Calculations on Cs4CrTe4 [I-42m] with DFT-PBEsol yield a magnetization M of 0.22 μ_B/atom. Calculations on Mn8Co10NiPd [#139] with DFT-PBEsol yield a magnetization M of 1.70 μ_B/atom. With DFT-HSE06, we obtain for a (110) slab of FeIr4Zn (around 8 angstroms thick, outermost iron swapped out for manganese) a magnetization M of 0.50 μ_B/atom. With BEEF-vdW, we obtain for the Ba3Ni2O6 (101) surface [#139] (slab thickness = 11.4 Å) a magnetization M of 0.29 μ_B/atom.